tetragonal Ti2VIr2CuAl2 (P-4m2) | r²SCAN (remark: metallic, and in good metals electrons carry most of the heat) | Pugh's ductility index (B/G) 2.02 | longitudinal wave speed c_L 5.82 km s⁻¹ | shear wave velocity 3.17 km s⁻¹ | v_m 3.54 km s⁻¹ | Debye characteristic temperature 436 K | minimum lattice contribution to the thermal conductivity 1.2 W/m-K
tetragonal CaRh2Cu4 (I4/mmm) | r²SCAN (remark: metallic, and in good metals electrons carry most of the heat) | Pugh's ductility index (B/G) 2.65 | longitudinal wave speed c_L 5.06 km s⁻¹ | shear wave velocity 2.54 km s⁻¹ | v_m 2.85 km s⁻¹ | Debye characteristic temperature 347 K | minimum lattice contribution to the thermal conductivity 0.95 W/m-K
monoclinic ordered Rb0.5K0.5SbS2 (C2) | r2SCAN+rVV10 | Pugh's ductility index (B/G) 2.77 | longitudinal wave speed c_L 2.90 km s⁻¹ | shear wave velocity 1.43 km s⁻¹ | v_m 1.61 km s⁻¹ | Debye characteristic temperature 154 K | minimum lattice contribution to the thermal conductivity 0.33 W/m-K
tetragonal La2Pd4AgGa3 (P-4m2) | r²SCAN (remark: metallic, and in good metals electrons carry most of the heat) | Pugh's ductility index (B/G) 8.83 | longitudinal wave speed c_L 3.59 km s⁻¹ | shear wave velocity 1.13 km s⁻¹ | v_m 1.28 km s⁻¹ | Debye characteristic temperature 141 K | minimum lattice contribution to the thermal conductivity 0.44 W/m-K
monoclinic C3H9Al3NO14P3 (Cc) | r2SCAN+rVV10 | Pugh's ductility index (B/G) 1.45 | longitudinal wave speed c_L 6.01 km s⁻¹ | shear wave velocity 3.60 km s⁻¹ | v_m 3.98 km s⁻¹ | Debye characteristic temperature 544 K | minimum lattice contribution to the thermal conductivity 1.5 W/m-K
monoclinic Pt3Zn8 (C2/m) | r²SCAN (remark: metallic, and in good metals electrons carry most of the heat) | Pugh's ductility index (B/G) 2.97 | longitudinal wave speed c_L 4.30 km s⁻¹ | shear wave velocity 2.07 km s⁻¹ | v_m 2.33 km s⁻¹ | Debye characteristic temperature 288 K | minimum lattice contribution to the thermal conductivity 0.81 W/m-K
monoclinic ScGeTe3 (P2_1/m) | r2SCAN+rVV10 (remark: metallic, and in good metals electrons carry most of the heat) | Pugh's ductility index (B/G) 4.75 | longitudinal wave speed c_L 2.95 km s⁻¹ | shear wave velocity 1.20 km s⁻¹ | v_m 1.36 km s⁻¹ | Debye characteristic temperature 131 K | minimum lattice contribution to the thermal conductivity 0.31 W/m-K
tetragonal Ba2SrGa2O6 (I4/mmm) | r²SCAN | Pugh's ductility index (B/G) 2.08 | longitudinal wave speed c_L 5.48 km s⁻¹ | shear wave velocity 2.97 km s⁻¹ | v_m 3.31 km s⁻¹ | Debye characteristic temperature 403 K | minimum lattice contribution to the thermal conductivity 1.1 W/m-K
orthorhombic Zr3PdPt2ZnAl2 (Amm2) | r²SCAN (remark: metallic, and in good metals electrons carry most of the heat) | Pugh's ductility index (B/G) 3.30 | longitudinal wave speed c_L 4.86 km s⁻¹ | shear wave velocity 2.26 km s⁻¹ | v_m 2.54 km s⁻¹ | Debye characteristic temperature 291 K | minimum lattice contribution to the thermal conductivity 0.77 W/m-K
tetragonal NbPt6Al (P4/mmm) | r²SCAN (remark: metallic, and in good metals electrons carry most of the heat) | Pugh's ductility index (B/G) 2.53 | longitudinal wave speed c_L 4.72 km s⁻¹ | shear wave velocity 2.40 km s⁻¹ | v_m 2.69 km s⁻¹ | Debye characteristic temperature 323 K | minimum lattice contribution to the thermal conductivity 0.86 W/m-K
monoclinic C16H14Cl2Cu2N2O2 (P2_1/c) | r2SCAN+rVV10 | Pugh's ductility index (B/G) 2.29 | longitudinal wave speed c_L 3.84 km s⁻¹ | shear wave velocity 2.02 km s⁻¹ | v_m 2.25 km s⁻¹ | Debye characteristic temperature 307 K | minimum lattice contribution to the thermal conductivity 0.92 W/m-K
tetragonal LaRhAuSi2 (I-4m2) | r²SCAN (remark: metallic, and in good metals electrons carry most of the heat) | Pugh's ductility index (B/G) 2.58 | longitudinal wave speed c_L 4.71 km s⁻¹ | shear wave velocity 2.38 km s⁻¹ | v_m 2.67 km s⁻¹ | Debye characteristic temperature 301 K | minimum lattice contribution to the thermal conductivity 0.75 W/m-K
tsumoite (BiTe) | r2SCAN+rVV10 (remark: metallic, and in good metals electrons carry most of the heat) | Pugh's ductility index (B/G) 1.68 | longitudinal wave speed c_L 2.69 km s⁻¹ | shear wave velocity 1.55 km s⁻¹ | v_m 1.72 km s⁻¹ | Debye characteristic temperature 157 K | minimum lattice contribution to the thermal conductivity 0.30 W/m-K
SnW2O8 (P2/c) | r²SCAN | Pugh's ductility index (B/G) 1.98 | longitudinal wave speed c_L 5.12 km s⁻¹ | shear wave velocity 2.82 km s⁻¹ | v_m 3.14 km s⁻¹ | Debye characteristic temperature 405 K | minimum lattice contribution to the thermal conductivity 1.1 W/m-K
orthorhombic ZrCr6Ge6 (Amm2) | r²SCAN (remark: metallic, and in good metals electrons carry most of the heat) | Pugh's ductility index (B/G) 1.00 | longitudinal wave speed c_L 5.37 km s⁻¹ | shear wave velocity 3.52 km s⁻¹ | v_m 3.85 km s⁻¹ | Debye characteristic temperature 464 K | minimum lattice contribution to the thermal conductivity 1.1 W/m-K
orthorhombic PdPtB (Pmn2_1) | r²SCAN (remark: metallic, and in good metals electrons carry most of the heat) | Pugh's ductility index (B/G) 3.93 | longitudinal wave speed c_L 4.52 km s⁻¹ | shear wave velocity 1.97 km s⁻¹ | v_m 2.23 km s⁻¹ | Debye characteristic temperature 282 K | minimum lattice contribution to the thermal conductivity 0.85 W/m-K
orthorhombic CaYCuSi3 (Fmmm) | r²SCAN (remark: metallic, and in good metals electrons carry most of the heat) | Pugh's ductility index (B/G) 1.32 | longitudinal wave speed c_L 6.72 km s⁻¹ | shear wave velocity 4.12 km s⁻¹ | v_m 4.55 km s⁻¹ | Debye characteristic temperature 505 K | minimum lattice contribution to the thermal conductivity 1.2 W/m-K
tetragonal Sc2P3N7 (P-42_1m) | r²SCAN | Pugh's ductility index (B/G) 1.66 | longitudinal wave speed c_L 9.73 km s⁻¹ | shear wave velocity 5.63 km s⁻¹ | v_m 6.25 km s⁻¹ | Debye characteristic temperature 852 K | minimum lattice contribution to the thermal conductivity 2.5 W/m-K
Ta2NbMn3 (P4/mmm) | r²SCAN (remark: metallic, and in good metals electrons carry most of the heat) | Pugh's ductility index (B/G) 2.03 | longitudinal wave speed c_L 5.80 km s⁻¹ | shear wave velocity 3.16 km s⁻¹ | v_m 3.53 km s⁻¹ | Debye characteristic temperature 434 K | minimum lattice contribution to the thermal conductivity 1.2 W/m-K
monoclinic La2AuSn2 (C2/m) | r²SCAN (remark: metallic, and in good metals electrons carry most of the heat) | Pugh's ductility index (B/G) 1.92 | longitudinal wave speed c_L 3.73 km s⁻¹ | shear wave velocity 2.07 km s⁻¹ | v_m 2.31 km s⁻¹ | Debye characteristic temperature 225 K | minimum lattice contribution to the thermal conductivity 0.47 W/m-K
orthorhombic Y4Ni2C5 (Pmm2) | r²SCAN (remark: metallic, and in good metals electrons carry most of the heat) | Pugh's ductility index (B/G) 1.52 | longitudinal wave speed c_L 6.78 km s⁻¹ | shear wave velocity 4.01 km s⁻¹ | v_m 4.44 km s⁻¹ | Debye characteristic temperature 546 K | minimum lattice contribution to the thermal conductivity 1.4 W/m-K
rhombohedral La3ScS6 (R-3) | r2SCAN+rVV10 | Pugh's ductility index (B/G) 3.46 | longitudinal wave speed c_L 4.70 km s⁻¹ | shear wave velocity 2.15 km s⁻¹ | v_m 2.42 km s⁻¹ | Debye characteristic temperature 239 K | minimum lattice contribution to the thermal conductivity 0.55 W/m-K
cubic Gd3AlO (Pm-3m) | r²SCAN (remark: metallic, and in good metals electrons carry most of the heat) | Pugh's ductility index (B/G) 1.65 | longitudinal wave speed c_L 4.43 km s⁻¹ | shear wave velocity 2.57 km s⁻¹ | v_m 2.85 km s⁻¹ | Debye characteristic temperature 303 K | minimum lattice contribution to the thermal conductivity 0.68 W/m-K
hexagonal ordered YCuGe0.5Si0.5 (P-6m2) | r²SCAN (remark: metallic, and in good metals electrons carry most of the heat) | Pugh's ductility index (B/G) 1.62 | longitudinal wave speed c_L 5.50 km s⁻¹ | shear wave velocity 3.20 km s⁻¹ | v_m 3.55 km s⁻¹ | Debye characteristic temperature 397 K | minimum lattice contribution to the thermal conductivity 0.93 W/m-K